Q: What does binary-encounter-Bethe (BEB) theory on Hartree-Fock orbitals with an ωB97M-V threshold give for gaseous Mg(vinyl)Cl (name: chloro(vinyl)magnesium) (remark: not checked against measurements)?
A: The total electron-impact ionization cross section at the peak is 10.8 Å² and the energy of the electron-impact ionisation cross-section maximum is 66 eV.

Task: estimate the r2SCAN + harmonic transition-state theory result for Si dangling bond back-bonded to two Si and one O near the HfSiO4/Si(001) interface (0.6 Å into the Si from interface 2, the lower (001) face of Si against HfSiO4, total charge +1, reaction: Si-H + H on an anion → bare Si + H2) (remark: one path at one site in one model; the reactants have a lower arrangement; only H's modes are counted; no tunnelling; the same calculation in HSE06 missed its lab check).
Answer: KIE (kH/kD) of the forward reaction at 125 °C 2.7 and KIE (kH/kD) of the forward reaction at 400 °C 1.7

Task: estimate the optB88-vdW//r2SCAN+rVV10 result for trimethoxy(propyl)silane adsorbed on TiN(111) terminated by a full O overlayer where the next N plane would sit, with one H per three O (0.93 nm² cell) (remark: not checked against measurements; includes a surface proton's move).
Answer: adsorption energy of the intact molecule, negative when bound -1.44 eV

Task: estimate the r2SCAN+rVV10 result for the reaction Ge2H6(g) + H* → GeH3* + GeH4(g) (exchange with a surface group; the molecule's Ge atom gives one of its own H atoms to the leaving group, and takes the surface's) at a surface Si atom on strained Si(001)-2x1:H (+1.5% in-plane, negative for compression) (2.44 nm² cell) (remark: not checked against measurements).
Answer: activation energy with respect to the adsorbed reactant 1.63 eV, ΔETS with reactants at infinite separation as reference 1.27 eV, backward barrier from the adsorbed products 1.63 eV and overall kinetic barrier for reaction and desorption (largest cumulative climb between any state and a later one) 1.63 eV

Task: estimate the HISS result for F_O in amorphous In-Ga oxide (In:Ga = 2:1) (mean over sites) (remark: a learned potential made the glass; not checked against measurements; the sites that gave a value needn't be typical).
Answer: energy of reaction of ½F2 with the oxygen vacancy of charge 0 to give a filled site of charge +1 (Fermi level at the bottom of the conduction band, negative if energetically favourable) -4.77 eV and energy of reaction of ½F2 with the oxygen vacancy of charge +2 to give a filled site of charge +1 (Fermi level at the bottom of the conduction band, negative if energetically favourable) -4.63 eV

Task: estimate the PBEsol on r2SCAN geometries result for vacancy-mediated migration of Ag in tetragonal Si2 W1 (I4/mmm, no. 139) (on W's site, paired with a vacancy of W, rich limits set by the pure elements or spontaneous vacancies, ignoring other compounds) (remark: the same calculation in r2SCAN missed its lab check; may not be converged with the cell's size; an upper bound; diffusion in real samples may be far faster).
Answer: activation energy of diffusion with equilibrium vacancies, W-rich 9.75 eV and activation energy of diffusion with equilibrium vacancies, Si-rich 8.41 eV

Task: estimate the HSE06//r2SCAN+rVV10 result for the reaction OH(surface) + 1/2 F2(g) → F(surface) + 1/2 O2(g) + 1/2 H2(g) on rearranged form of hydroxylated hexagonal La2O3(0001), with OH, after replacing 7.5 OH per nm² by F (1.20 nm² cell) (remark: not checked against measurements).
Answer: mean reaction energy between zero coverage and this coverage -1.13 eV

Q: What does ωB97M-V/C-PCM//B3LYP-D4 give for water attack on the SiN_x model cluster Si(OH)3-NH2 in the aqueous phase with rupture of the Si–N bond (2 further explicit waters, in pure water, associative path) (remark: this method missed its lab check; ωB97M-V's Si-N barriers are far below those from measured etch rates)?
A: The effective activation Gibbs energy at 25 °C (maximum rise above the lowest preceding minimum, reactants included) is 63.8 kJ/mol and the log10 of the Eyring rate constant per bond (s⁻¹) in pure water at 25 °C is 1.6.

Q: What does ωB97X-D3(BJ) give for the product complex of the gas-phase protolysis Al(CH3CH(CH3)O)(CH3)2 + HCOOH → Al(HCOO)(CH3)2 + CH3CH(CH3)OH (singlet)?
A: The ΔS(298 K, 1 bar) relative to separated reactants is -195.2 J/(mol K) and the q_Hirshfeld (first reactant fragment) is 0.11 e.

Q: What does PBEsol on HSE06 geometries give for interstitial H (charge +1; 4.8 Å into the monoclinic HfO2 from the interface; nearest its centre are H at 0.0 Å, O at 1.0 Å and O at 2.2 Å) in a stack of monoclinic HfO2(001)/amorphous SiO2 stack (remark: atoms' shifts narrowly missed their lab check; one small model of the interface)?
A: The initial-state O 1s XPS shift produced by the defect at a single atomic site 2.6 Å from its center is 0.19 eV, the initial-state Hf 4f XPS shift produced by the defect at a single atomic site 2.7 Å from its center is 0.36 eV, the initial-state O 1s XPS shift produced by the defect at a single atomic site 2.7 Å from its center is 0.25 eV, the initial-state ΔBE(O 1s) due to the defect (avg. of 2 atoms, 3.0 Å from defect center) is 0.23 eV, the initial-state O 1s XPS shift produced by the defect at a single atomic site 3.1 Å from its center is 0.21 eV and the initial-state ΔBE(O 1s) due to the defect (avg. of 2 atoms, 3.3 Å from defect center) is 0.21 eV.

Q: What does r²SCAN give for B-doped wurtzite AlN with B on 12.5% of cation sites (stress-free, one quasi-random Al42B6N48 cell) (remark: the same calculation in r2SCAN+rVV10 missed its lab check)?
A: The ion-clamped dielectric constant perpendicular to c is 4.29 and the high-frequency relative permittivity ε∞ along c is 4.47.

Q: What does rev-vdW-DF2 give for Al(C2H5)3 adsorbed on Al/Ir-terminated IrAl(110) (remark: a bond is so stretched that an adsorbate may be little more than its pieces; some starts fell apart, so it may be short-lived)?
A: The vibrational zero-point energy change accompanying adsorption is 0.04 eV, the net adsorbate charge (Bader partitioning of the electron density) is 0.40 e, the adsorption-induced work function change at a coverage of one adsorbate per 1.02 nm² is -0.43 eV and the maximum harmonic vibrational wavenumber of the adsorbate is 3000 cm⁻¹.